{"compound": "Au3Pd4Ta2", "space_group": "C2/m", "system": "(001) facet, 16.3 Å slab", "method": "MS1", "theoretical VBM–CBM gap [eV]": 0.00}
{"compound": "ordered Sn0.5Ge0.5", "space_group": "P21", "method": "SOGGA", "theoretical VBM–CBM gap [eV]": 0.00}
{"compound": "Rh6Ca2B", "space_group": "Fm-3m", "system": "(111) facet, 4.7 Å slab", "method": "r2SCAN", "mean nearest-neighbour (NN) spacing [angstrom]": 2.285, "extent of the slab's atomic coordinates along the surface normal [angstrom]": 3.593, "shortest nearest-neighbor distance [angstrom]": 2.081}
{"compound": "Zn3CoTi4", "space_group": "P4/mmm", "system": "Co_Zn^0 (next to 8 Ti and 6 Zn), 32-atom supercell", "method": "LDA", "remark": "doubtful", "density of states within about 0.4 eV of the Fermi energy [states/eV per atom]": 1.008, "spin polarisation near the Fermi level [%]": 3.02}
{"compound": "rocksalt magnesium selenide", "space_group": "Fm-3m", "system": "Te_Se, 1/27 substitution", "method": "PET-OMat-S (machine-learned potential)", "substitution energy E_sub [eV]": 1.10}
{"compound": "Fe4AlSi3", "space_group": "P4/mmm", "system": "Sn substituting for Al, 1 in 4", "method": "r2SCAN", "lattice constant a [angstrom]": 3.908, "unit-cell edge length c [angstrom]": 5.552, "avg. dopant–NN distance (8 neighbors) [angstrom]": 2.460, "ΔV/V (per-atom volumes) [%]": 2.163}
{"compound": "MgZrNi2", "space_group": "Amm2", "method": "HSE06", "theoretical VBM–CBM gap [eV]": 0.00}
{"compound": "NiYP2", "space_group": "I-4m2", "system": "(100) facet, 3.8 Å slab", "method": "MACE-MPA-0 (machine-learned potential)", "surface energy [J/m²]": 1.23}
{"compound": "HgCd2Se2Te", "space_group": "Imm2", "method": "r2SCAN", "harmonic average of the effective mass of holes over crystal directions [m₀]": 0.107}
{"compound": "Nb4O5", "space_group": "P42/nmc", "system": "Zr_Nb, 1/16 substitution", "method": "HSE06", "remark": "doubtful: it includes the strain energy of another functional's geometry", "substitution energy E_sub [eV]": -1.22}
{"compound": "NbW2TiSe8", "space_group": "P-6m2", "method": "LDA", "density of states within about 0.4 eV of the Fermi energy [states/eV per atom]": 0.372}
{"compound": "TiZr2GeO8", "space_group": "I-4", "system": "Zr_i^0, 24-atom supercell", "method": "LDA", "total spin moment m_s of the cell [Bohr magnetons]": 0.001}
{"compound": "1T-titanium(IV) selenide", "space_group": "P-3m1", "system": "Ir_Ti, 1/9 substitution", "method": "TM", "remark": "doubtful: it includes the strain energy of another functional's geometry", "substitution energy E_sub [eV]": 2.76}
{"compound": "Pd4Mn", "space_group": "I4/m", "system": "(001) facet, 3.9 Å slab", "method": "PBEsol", "remark": "not the ground state", "surface energy [J/m²]": 1.88}
{"compound": "SnV2O6", "space_group": "Cm", "method": "PBEsol", "volume per atom [Å3/atom]": 11.1}
{"compound": "Al2InNP2", "space_group": "Imm2", "method": "r2SCAN", "G_VRH [GPa]": 54.80, "Young's modulus (Voigt–Reuss–Hill average) [GPa]": 139.7, "Poisson's ratio (Voigt–Reuss–Hill average)": 0.275, "v_L (polycrystal) [km/s]": 6.905, "polycrystalline shear wave velocity [km/s]": 3.847, "Debye temperature Θ_D from the average sound velocity [K]": 484.0}
{"compound": "Ti3W4", "system": "(0001) film, about 13 Å thick ({111} on the underlying cubic axes), with Ta for the outermost W", "method": "MS-PBEl", "work function Φ [eV]": 3.67}
{"compound": "MgSr2BaSi2O8", "space_group": "P-3m1", "method": "RS-DDH", "theoretical largest gap near E_F [eV]": 7.975, "theoretical energy separation between the highest filled and lowest empty states [eV]": 7.975}
{"compound": "Rh8Ti", "space_group": "I4/mmm", "system": "(110) facet, 5.7 Å slab", "method": "r²SCAN+SOC", "density of states within about 0.2 eV of the Fermi energy [states/eV per atom]": 1.372}
{"compound": "IrSbTe", "space_group": "P213", "method": "PBEsol", "formation enthalpy [eV per atom]": -0.44}
{"compound": "Hf2Ti4In2C", "space_group": "I4/mmm", "system": "neutral Ti-on-Hf antisite, 36-atom cell", "method": "HSE06", "density of states within about 0.4 eV of the Fermi energy [states/eV per atom]": 0.638}
{"compound": "Sc4As3Te", "space_group": "Cmmm", "system": "S substituting for Te, 1 in 4", "method": "PBEsol", "density of states within about 0.4 eV of the Fermi energy [states/eV per atom]": 0.282}
{"compound": "AgMg2Ca3", "space_group": "C2/m", "system": "V_Mg^0 (next to 2 Ag, 8 Ca and 4 Mg), 36-atom host supercell, chemical potentials taken from the elemental phases", "method": "r²SCAN+SOC", "remark": "doubtful: it includes the strain energy of another functional's geometry", "defect formation enthalpy ΔH_f [eV]": 0.68}
{"compound": "SnPt4", "space_group": "C2/c", "system": "Pt_Sn^0, 30-atom supercell, Pt-rich conditions", "method": "HSE06", "remark": "doubtful: it includes the strain energy of another functional's geometry", "defect formation enthalpy ΔH_f [eV]": 0.56}